First-principles data

Task: estimate the DFT-r2SCAN result for NaAg2Cd4 (I4/mmm).
Answer: enthalpy of formation -0.08 eV/atom

Q: What does r2SCAN+rVV10 give for K2InP2S7 (C2/m)?
A: The enthalpy of formation is -0.84 eV/atom.

Q: What does r2SCAN+U give for K₂Fe(CO₃)₂ (C2/m, monoclinic)?
A: The enthalpy of formation is -1.82 eV/atom.

Q: What does DFT-r2SCAN give for La2CuAs3O (Pnma)?
A: The enthalpy of formation is -1.66 eV/atom.

Task: estimate the r2SCAN+rVV10 result for HgBi₂ (I4/mmm, tetragonal).
Answer: enthalpy of formation 0.14 eV/atom

Task: estimate the DFT-r2SCAN result for Ti₄Nb₄Rh (I4/mmm, tetragonal).
Answer: enthalpy of formation -0.18 eV/atom

Q: What does DFT-r2SCAN give for Sr₃In₆Sn₅ (Pmmn, orthorhombic)?
A: The enthalpy of formation is -0.35 eV/atom.

Q: What does DFT-r2SCAN give for Ag₅Au₆Al (Cmmm, orthorhombic)?
A: The enthalpy of formation is -0.12 eV/atom.